Simulation summary

* 1T-SnSe2 (space group P-3m1), +2.25% shear strain between [11-20] and [0001]: rVV10 (remark: doubtful: it relaxed to a cell whose proportions differ from the given one's by over 8%) lowest zone-center optical phonon frequency (negative if imaginary) 115.9 cm⁻¹
* LuScGa4S8 (space group C2/m, #12): r2SCAN ΔEf -1.18 eV/atom
* ScMnNi2 (space group P4/mmm): PBEsol+DMFT computed band gap 0.00 eV
* LuCuO2 (space group P63/mmc, #194): HSE06 computed Eg^dir 4.151 eV
* CdSbBr (space group P21/m): optB88-vdW ΔEf -0.59 eV/atom
* Hf3ZrC2N2 (space group P-6m2, #187): HSE06 ΔEf -1.29 eV/atom
* MnGaSi (space group I4/mmm, #139), -1% equibiaxial strain in (001): SevenNet-0 (machine-learned potential) (remark: doubtful: it relaxed to a cell whose proportions differ from the given one's by over 8%) lowest zone-center optical phonon frequency (negative if imaginary) 58.51 cm⁻¹
* NaBeAs (space group P-6m2, #187): PET-MAD-S 1.6 (machine-learned potential) lowest zone-center optical phonon frequency (negative if imaginary) 128.9 cm⁻¹
* ScAuO2 (space group P63/mmc): r2SCAN+D3(BJ)-ATM static relative permittivity 13.4
* MgCdZn2 (space group I4/mmm, #139), in the unit cell of MgAuZn2: BEEF-vdW (remark: without LO-TO splitting) ω_max(Γ) 252 cm⁻¹
* Mg2CaBN3 (space group P63/mmc, #194): PBEsol lowest zone-center optical phonon frequency (negative if imaginary) 44.07 cm⁻¹
* Sc4Cu3Ag (space group Im-3m, #229): PET-OMAD-S (machine-learned potential) ΔEf -0.26 eV/atom
* ScMoN3 (space group Ama2, #40): HSE06 computed band gap 1.70 eV
* Li2Al2SSe3 (space group C2, #5): PBEsol static relative permittivity 7.4
* NaTaOCl4 (space group C2, #5): LDA (remark: doubtful) mh* (harmonic average over directions) 1.581 mₑ
* ReNbB2 (space group Amm2, #38): SOGGA11 ΔEf -0.42 eV/atom
* AlTiTa (space group P4/nmm, #129), in the unit cell of MgTiTa: r2SCAN average distance from each atom to its closest neighbor 2.908 Å, mean distance d_avg of the 13 nearest atoms from the Al site 3.118 Å
* D022 vanadium trialuminide, +1% equibiaxial strain in (110): HSE06 (remark: without LO-TO splitting) ω_max(Γ) 404 cm⁻¹
* Sr5Al (space group R32, #155): HSE12 computed band gap 0.00 eV
* Zn2HgPI3 (space group Pm, #6): PET-OMAD-S (machine-learned potential) B0 22 GPa
* BaGeP2 (space group I-42d, #122): r2SCAN cell volume per atom 25.9 Å^3/atom
* SnAs3 (space group Pmm2, #25): MACE-MPA-0 (machine-learned potential) (remark: doubtful: it relaxed to a cell whose proportions differ from the given one's by over 8%) lowest zone-center optical phonon frequency (negative if imaginary) -107.7 cm⁻¹
* Al3PAs2 (space group P3m1), at 3 GPa: RS-DDH computed band gap 1.96 eV
* Ti3O4 (space group I4/mmm, #139): PBEsol+SOC N(E) within ~0.2 eV of EF 0.320 states/eV per atom